Computed values

formula	symmetry	theory	result
CoNi7B8	Cmm2	r²SCAN	bulk modulus 283 GPa
ScMgB4	Cmmm	r²SCAN	density 3.13 g/cm³; cohesive energy 5.51 eV/atom; states at Fermi level 0.14 per eV per atom
BeAl2S4	I-4	r²SCAN	net moment 0.00 μB/atom
AgAuSiSe3	Cc	HSE	calculated band gap 2.32 eV